First-principles data

magnesium- and tantalum-codoped wurtzite GaN, with 25% and 12.5% of cation sites occupied, respectively, 0 GPa, Ga30Mg12Ta6N48 quasirandom supercell, single configuration, one polar domain by r²SCAN (remark: not checked against measurements) -> piezoelectric tensor component e33 1.16 C/m2, piezoelectric tensor component e31 -0.38 C/m2, piezoelectric tensor component e15 -0.23 C/m2, piezoelectric modulus e31,f of a laterally clamped film -0.82 C/m2
polar orthorhombic (Pca21) Hf0.5Zr0.5O2 with Mg on 3.12% of the cation sites and compensating vacancies on 1.56% of the O sites, (001) film at +2% biaxial strain, one quasi-random Zr16Hf15MgO63 cell, single domain, axis 1 the long one and 3 along the polarization as counted from fluorite by r²SCAN (remark: not checked against measurements) -> piezoelectric tensor component e33 -1.94 C/m2, piezoelectric tensor component e31 -3.29 C/m2, piezoelectric tensor component e32 -2.01 C/m2, piezoelectric tensor component e15 -0.61 C/m2, piezoelectric tensor component e24 0.44 C/m2
Pca2₁ ZrO2 with 9.38% Ti on the cation sites, stress-free, one Zr29Ti3O64 SQS, monodomain, 1 = long axis, 3 = polarization direction with fluorite as the nonpolar reference by HSE (remark: not checked against measurements) -> piezoelectric tensor component e33 -1.72 C/m2, piezoelectric tensor component e31 -3.02 C/m2, piezoelectric tensor component e32 -2.12 C/m2, piezoelectric tensor component e15 -0.57 C/m2, piezoelectric tensor component e24 0.70 C/m2
polar Pca2₁ phase of HfO2 with 12.5 cat.% Tm and compensating vacancies on 3.12% of O sites, stress-free, one Hf28Tm4O62 SQS, monodomain, 1 = long axis, 3 = polarization direction with fluorite as the nonpolar reference by r²SCAN (remark: not checked against measurements) -> piezoelectric tensor component e33 -0.64 C/m2, piezoelectric tensor component e31 -0.54 C/m2, piezoelectric tensor component e32 -1.03 C/m2, piezoelectric tensor component e15 0.10 C/m2, piezoelectric tensor component e24 0.64 C/m2
calcium- and titanium-codoped wurtzite AlN, with 16.7% and 16.7% of cation sites occupied, respectively, single-domain (0001) epitaxial film, +2% biaxial strain, alloy modeled by one Al32Ca8Ti8N48 SQS by r2SCAN+rVV10 (remark: not checked against measurements) -> piezoelectric tensor component e33 1.94 C/m2, piezoelectric tensor component e31 -0.43 C/m2, piezoelectric tensor component e15 -0.16 C/m2, piezoelectric modulus e31,f of a laterally clamped film -1.46 C/m2
wurtzite GaN with Fe on 8.33% of the cation sites, stress-free, one quasi-random Ga44Fe4N48 cell, single domain by r²SCAN (remark: not checked against measurements) -> piezoelectric tensor component e33 0.72 C/m2, piezoelectric tensor component e31 -0.39 C/m2, piezoelectric tensor component e15 -0.26 C/m2, piezoelectric modulus e31,f of a laterally clamped film -0.58 C/m2
wurtzite AlN with Hf on 6.25% of the cation sites and compensating vacancies on 2.08% of the cation sites, (0001) film at -1% biaxial strain, one quasi-random Al44Hf3N48 cell, single domain by GGA-PBEsol (remark: not checked against measurements) -> piezoelectric tensor component e33 1.56 C/m2, piezoelectric tensor component e31 -0.65 C/m2, piezoelectric tensor component e15 -0.42 C/m2, piezoelectric modulus e31,f of a laterally clamped film -1.18 C/m2
wurtzite ZnO:Mg with 25% cation substitution and Mg columns running along the c axis, variable-cell relaxation to zero stress, Zn36Mg12O48 supercell, single-domain state by r2SCAN+rVV10 (remark: not checked against measurements) -> piezoelectric tensor component e33 1.39 C/m2, piezoelectric tensor component e31 -0.65 C/m2, piezoelectric tensor component e15 -0.50 C/m2, piezoelectric modulus e31,f of a laterally clamped film -1.41 C/m2
zirconium-doped Pca2_1 HfO2 (50% of cation sites) with the dopants filling neighbouring cation planes perpendicular to the polar c axis successively, at zero stress, Hf16Zr16O64 supercell without domain walls, tensor axes: 1 long axis, 3 along P (P = 0 in fluorite) by r²SCAN (remark: not checked against measurements) -> piezoelectric tensor component e33 -1.37 C/m2, piezoelectric tensor component e31 -1.87 C/m2, piezoelectric tensor component e32 -1.65 C/m2, piezoelectric tensor component e15 -0.30 C/m2, piezoelectric tensor component e24 0.69 C/m2
polar Pca2₁ phase of ZrO2 with 3.12 cat.% Mg and compensating vacancies on 1.56% of O sites, (111) layer strained biaxially by 0%, random alloy modelled by a single Zr31MgO63 SQS, no domain walls, long axis as 1 and polarization direction as 3, fluorite taken as the nonpolar reference by r²SCAN (remark: not checked against measurements) -> piezoelectric tensor component e33 -1.34 C/m2, piezoelectric tensor component e31 -1.83 C/m2, piezoelectric tensor component e32 -1.84 C/m2, piezoelectric tensor component e15 -0.30 C/m2, piezoelectric tensor component e24 0.70 C/m2
ZrO2:(In,Ta) in the polar Pca2₁ phase, on 12.5% and 12.5% of cation sites respectively, stress-free, one Zr24In4Ta4O64 SQS, monodomain, 1 = long axis, 3 = polarization direction with fluorite as the nonpolar reference by HSE (remark: not checked against measurements) -> piezoelectric tensor component e33 -1.83 C/m2, piezoelectric tensor component e31 -3.28 C/m2, piezoelectric tensor component e32 -2.02 C/m2, piezoelectric tensor component e15 -0.51 C/m2, piezoelectric tensor component e24 0.51 C/m2
wurtzite AlN with In on 8.33% of the cation sites, (0001) film at -3% biaxial strain, one quasi-random Al44In4N48 cell, single domain by LDA (remark: not checked against measurements) -> piezoelectric tensor component e33 1.06 C/m2, piezoelectric tensor component e31 -0.81 C/m2, piezoelectric tensor component e15 -0.59 C/m2, piezoelectric modulus e31,f of a laterally clamped film -1.10 C/m2
wurtzite ZnO with Mg on 50% of the cation sites, (0001) film at -1% biaxial strain, one quasi-random Zn24Mg24O48 cell, single domain by r2SCAN+rVV10 (remark: not checked against measurements) -> piezoelectric tensor component e33 1.36 C/m2, piezoelectric tensor component e31 -0.70 C/m2, piezoelectric tensor component e15 -0.51 C/m2, piezoelectric modulus e31,f of a laterally clamped film -1.41 C/m2
La,Al-codoped polar orthorhombic (Pca2_1) ZrO2 with La on 6.25% and Al on 6.25% of the cation sites and compensating vacancies on 3.12% of the O sites, stress-free, one Zr28La2Al2O62 SQS, monodomain, 1 = long axis, 3 = polarization direction with fluorite as the nonpolar reference by HSE (remark: not checked against measurements; the polar phase is strongly distorted) -> piezoelectric tensor component e33 -1.15 C/m2, piezoelectric tensor component e31 0.34 C/m2, piezoelectric tensor component e32 -2.66 C/m2, piezoelectric tensor component e15 0.00 C/m2, piezoelectric tensor component e24 1.01 C/m2
zinc- and silicon-codoped wurtzite GaN, with 8.33% and 8.33% of cation sites occupied, respectively, single-domain (0001) epitaxial film, 0% biaxial strain, alloy modeled by one Ga40Zn4Si4N48 SQS by r2SCAN+rVV10 (remark: not checked against measurements) -> piezoelectric tensor component e33 0.74 C/m2, piezoelectric tensor component e31 -0.45 C/m2, piezoelectric tensor component e15 -0.30 C/m2, piezoelectric modulus e31,f of a laterally clamped film -0.63 C/m2
ZrO2:(Al,Ta) in the polar Pca2₁ phase, on 6.25% and 6.25% of cation sites respectively, stress-free, one Zr28Al2Ta2O64 SQS, monodomain, 1 = long axis, 3 = polarization direction with fluorite as the nonpolar reference by r2SCAN+rVV10 (remark: not checked against measurements) -> piezoelectric tensor component e33 -1.88 C/m2, piezoelectric tensor component e31 -2.53 C/m2, piezoelectric tensor component e32 -2.17 C/m2, piezoelectric tensor component e15 -0.40 C/m2, piezoelectric tensor component e24 0.85 C/m2
wurtzite-type AlN with boron substituted on 8.33% of the cation sites, single-domain (0001) epitaxial film, -2% biaxial strain, alloy modeled by one Al44B4N48 SQS by r²SCAN (remark: not checked against measurements) -> piezoelectric tensor component e33 0.87 C/m2, piezoelectric tensor component e31 -0.64 C/m2, piezoelectric tensor component e15 -0.39 C/m2, piezoelectric modulus e31,f of a laterally clamped film -0.87 C/m2
polar orthorhombic (Pca21) Hf0.5Zr0.5O2 with Sr on 6.25% of the cation sites and compensating vacancies on 3.12% of the O sites, stress-free, one quasi-random Hf15Zr15Sr2O62 cell, single domain, axis 1 the long one and 3 along the polarization as counted from fluorite by LDA (remark: not checked against measurements) -> piezoelectric tensor component e33 -1.59 C/m2, piezoelectric tensor component e31 -0.82 C/m2, piezoelectric tensor component e32 -1.73 C/m2, piezoelectric tensor component e15 -0.14 C/m2, piezoelectric tensor component e24 0.60 C/m2
wurtzite AlN with Ca on 4.17% of the cation sites and Ge on 4.17% of the cation sites, stress-free, one quasi-random Al44Ca2Ge2N48 cell, single domain by LDA (remark: not checked against measurements) -> piezoelectric tensor component e33 1.61 C/m2, piezoelectric tensor component e31 -0.64 C/m2, piezoelectric tensor component e15 -0.38 C/m2, piezoelectric modulus e31,f of a laterally clamped film -1.17 C/m2
polar Pca2₁ phase of Hf0.5Zr0.5O2 with 9.38 cat.% Mg and compensating vacancies on 4.69% of O sites, stress-free, one Zr15Hf14Mg3O61 SQS, monodomain, 1 = long axis, 3 = polarization direction with fluorite as the nonpolar reference by r2SCAN+rVV10 (remark: not checked against measurements) -> piezoelectric tensor component e33 -0.86 C/m2, piezoelectric tensor component e31 0.20 C/m2, piezoelectric tensor component e32 -0.96 C/m2, piezoelectric tensor component e15 0.21 C/m2, piezoelectric tensor component e24 0.89 C/m2
wurtzite-type Al0.67Sc0.33N with yttrium substituted on 16.7% of the cation sites, single-domain (0001) epitaxial film, +3% biaxial strain, alloy modeled by one Al24Sc16Y8N48 SQS by GGA-PBEsol (remark: not checked against measurements) -> piezoelectric tensor component e33 3.11 C/m2, piezoelectric tensor component e31 -0.88 C/m2, piezoelectric tensor component e15 -0.07 C/m2, piezoelectric modulus e31,f of a laterally clamped film -4.00 C/m2
wurtzite-type AlN substituted with magnesium on 12.5% of the cation sites and compensating nitrogen vacancies on 4.17% of the nitrogen sites, 0 GPa, Al42Mg6N46 quasirandom supercell, single configuration, one polar domain by r²SCAN (remark: not checked against measurements) -> piezoelectric tensor component e33 1.66 C/m2, piezoelectric tensor component e31 -0.58 C/m2, piezoelectric tensor component e15 -0.33 C/m2, piezoelectric modulus e31,f of a laterally clamped film -1.15 C/m2
polar Pca2₁ phase of HfO2 with 6.25 cat.% Y and compensating vacancies on 1.56% of O sites, (111) layer strained biaxially by +3%, random alloy modelled by a single Hf30Y2O63 SQS, no domain walls, long axis as 1 and polarization direction as 3, fluorite taken as the nonpolar reference by GGA-PBEsol (remark: not checked against measurements; functionals disagree widely) -> piezoelectric tensor component e33 -2.08 C/m2
wurtzite-type GaN with boron substituted on 16.7% of the cation sites, single-domain (0001) epitaxial film, +2% biaxial strain, alloy modeled by one Ga40B8N48 SQS by r²SCAN (remark: not checked against measurements) -> piezoelectric tensor component e33 0.88 C/m2, piezoelectric tensor component e31 -0.07 C/m2, piezoelectric tensor component e15 -0.06 C/m2, piezoelectric modulus e31,f of a laterally clamped film -0.28 C/m2
polar orthorhombic (Pca21) ZrO2 with Be on 3.12% of the cation sites and compensating vacancies on 1.56% of the O sites, (111) film at -2% biaxial strain, one quasi-random Zr31BeO63 cell, single domain, axis 1 the long one and 3 along the polarization as counted from fluorite by GGA-PBEsol (remark: not checked against measurements) -> piezoelectric tensor component e33 -2.33 C/m2, piezoelectric tensor component e31 -1.13 C/m2, piezoelectric tensor component e32 -1.87 C/m2, piezoelectric tensor component e15 -0.10 C/m2, piezoelectric tensor component e24 0.72 C/m2
wurtzite GaN:Si with 6.25% cation-site substitution and 2.08% of cation sites vacant for charge compensation, 0 GPa, Ga44Si3N48 quasirandom supercell, single configuration, one polar domain by HSE (remark: not checked against measurements) -> piezoelectric tensor component e33 0.79 C/m2, piezoelectric tensor component e31 -0.40 C/m2, piezoelectric tensor component e15 -0.30 C/m2, piezoelectric modulus e31,f of a laterally clamped film -0.59 C/m2
Hf0.5Zr0.5O2:(Ga,Ta) in the polar Pca2₁ phase, on 12.5% and 12.5% of cation sites respectively, stress-free, one Hf12Zr12Ga4Ta4O64 SQS, monodomain, 1 = long axis, 3 = polarization direction with fluorite as the nonpolar reference by HSE (remark: not checked against measurements; the polar phase is strongly distorted; functionals disagree widely) -> piezoelectric tensor component e33 -2.99 C/m2
strontium- and zirconium-codoped wurtzite AlN, with 25% and 25% of cation sites occupied, respectively, 0 GPa, Al24Sr12Zr12N48 quasirandom supercell, single configuration, one polar domain by r²SCAN (remark: not checked against measurements) -> piezoelectric tensor component e33 1.88 C/m2, piezoelectric tensor component e31 -0.41 C/m2, piezoelectric tensor component e15 -0.33 C/m2, piezoelectric modulus e31,f of a laterally clamped film -1.69 C/m2
wurtzite-type AlN with yttrium substituted on 33.3% of the cation sites, single-domain (0001) epitaxial film, -2% biaxial strain, alloy modeled by one Al32Y16N48 SQS by r2SCAN+rVV10 (remark: not checked against measurements) -> piezoelectric tensor component e33 1.65 C/m2, piezoelectric tensor component e31 -0.92 C/m2, piezoelectric tensor component e15 -0.65 C/m2, piezoelectric modulus e31,f of a laterally clamped film -1.77 C/m2
Al,Si-codoped polar orthorhombic (Pca2_1) ZrO2 with Al on 12.5% and Si on 6.25% of the cation sites and compensating vacancies on 3.12% of the O sites, stress-free, one Zr26Al4Si2O62 SQS, monodomain, 1 = long axis, 3 = polarization direction with fluorite as the nonpolar reference by GGA-PBEsol (remark: not checked against measurements; the polar phase is strongly distorted) -> piezoelectric tensor component e33 -1.29 C/m2, piezoelectric tensor component e31 -0.43 C/m2, piezoelectric tensor component e32 -1.70 C/m2, piezoelectric tensor component e15 -0.38 C/m2, piezoelectric tensor component e24 0.55 C/m2
zinc- and titanium-codoped wurtzite GaN, with 25% and 25% of cation sites occupied, respectively, 0 GPa, Ga24Zn12Ti12N48 quasirandom supercell, single configuration, one polar domain by HSE (remark: not checked against measurements) -> piezoelectric tensor component e33 0.96 C/m2, piezoelectric tensor component e31 -0.33 C/m2, piezoelectric tensor component e15 -0.17 C/m2, piezoelectric modulus e31,f of a laterally clamped film -0.71 C/m2
polar Pca2₁ phase of Hf0.5Zr0.5O2 with 6.25 cat.% Sc and compensating vacancies on 1.56% of O sites, (111) layer strained biaxially by 0%, random alloy modelled by a single Hf15Zr15Sc2O63 SQS, no domain walls, long axis as 1 and polarization direction as 3, fluorite taken as the nonpolar reference by GGA-PBEsol (remark: not checked against measurements) -> piezoelectric tensor component e33 -1.18 C/m2, piezoelectric tensor component e31 -1.26 C/m2, piezoelectric tensor component e32 -1.43 C/m2, piezoelectric tensor component e15 -0.19 C/m2, piezoelectric tensor component e24 0.71 C/m2